HSE06 predicts that In on Ga's site next to a vacancy of Ga in beta-Ga2O3 (C2/m) (charge -2, spin 1/2, on the Ga site with 4 O at a mean 1.84 Å and the Ga site with 6 O at a mean 2.00 Å, about Cs symmetry, nucleus: Ga with 6 O at 1.91 to 2.11 Å, 1.97 Å from the atom with the most spin, mean of 2 alike) has a quadrupole coupling eQVzz/h of ⁶⁹Ga of 12.0 MHz, a field-gradient asymmetry η of 0.38, a net spin on the atom (in its Voronoi cell) of -0.007 electrons, a net s spin on the atom (in its PAW sphere) of -0.005 electrons, a net p spin on the atom (in its PAW sphere) of -0.008 electrons and a net d spin on the atom (in its PAW sphere) of 0.001 electrons.
HSE06 gives the point defect W(i) in GaN (charge +2, spin 1, about Cs symmetry, nucleus: Ga with 4 N at 1.92 to 1.97 Å, 3.29 Å from the atom with the most spin, mean of 2 alike) (remark: the sign means little, as η is near 1) a quadrupole coupling eQVzz/h of ⁶⁹Ga of 12.8 MHz and a field-gradient asymmetry η of 0.95.